PBEsol gives monoclinic BeCd₃Se₂Te₂ [C2] (remark: doubtful) a static dielectric constant of 11.3.
HSE06 predicts that tetragonal Hf₄ZrN₄ (hafnium zirconium nitride) [I4/m] has a density of states within about 0.2 eV of the Fermi level of 0.321 states/eV per atom.
PBEsol predicts that tetragonal Ti₂Rh₂AsP [P4̄m2] (remark: doubtful) has a static dielectric constant of 25.7.
PBEsol gives orthorhombic Mg₂GaSi (magnesium gallium silicide) [Amm2] a volume of 19.1 Å³/atom.
rVV10 predicts that monoclinic HfSn₂S₅Se [Cm] (-4.5% uniaxial deformation along [001]) has an energy relative to the unstrained cell of 6.185 meV/atom and a uniaxial stress, positive in tension of -2.006 GPa.
r2SCAN predicts that rhombohedral HgAl₄Sb₄S [R3m] has a theoretical band gap of 0.66 eV.
PBEsol gives Au4Al3 [I4/mmm] (remark: without LO-TO splitting) a highest zone-center phonon of 350 cm-1.
HSE06 gives rhombohedral Sc₄S (scandium sulfide) [R3̄m] (at 0.5 GPa) a lowest optical phonon at the zone centre (negative if imaginary) of 85.83 cm⁻¹.
MACE-MPA-0 (machine-learned potential) predicts that Sc4BSe3 [Cmmm] has a bulk modulus of 88 GPa.
GFN1-xTB (tight binding) gives 3R-MoSe2 [R3m] (+1.5% uniaxial strain along [1-100]) a volume of 20.4 Å³/atom.
vdW-DF3-opt2 gives hexagonal CsRbNaP (cesium rubidium sodium phosphide) [P6₃mc] a volume of 35.2 Å³/atom.
PBEsol gives Hf3VN4 [Pmmm] (on the lattice of Hf3TiN4) a magnetic moment of 0.15 μB/atom.
r2SCAN gives tetragonal YCo₂P₂ (yttrium cobalt phosphide) [I4/mmm] (biaxially strained by -1.6% in the (100) plane) a lattice constant c of 9.198 Å, a density of 6.645 g/cm³, a mean distance to the nearest neighbour of 2.349 Å, a shortest distance from Co to its first shell of neighbours of 2.199 Å, a longest distance from Co to its first shell of neighbours of 2.230 Å and a strain normal to the (100) plane of 0.854 %.
r2SCAN gives hexagonal In₃PAs₂ [P6₃mc] a formation energy of -0.37 eV/atom.
r²SCAN+SOC predicts that MnF3 [Pm-3m] has a density of states within about 0.2 eV of the Fermi level of 0.132 states/eV per atom, a largest spin moment on one atom of 3.806 μB and a largest orbital moment on one atom, in size of 0.016 μB. As measured, MnF3 (monoclinic, C2/c) has an ordered moment of 4 μB (for Mn, 4.2 K).
r²SCAN+D3(BJ) predicts that Zr3S3SeTe2 [P31m] has a lowest optical phonon at the zone centre (negative if imaginary) of 72.56 cm⁻¹.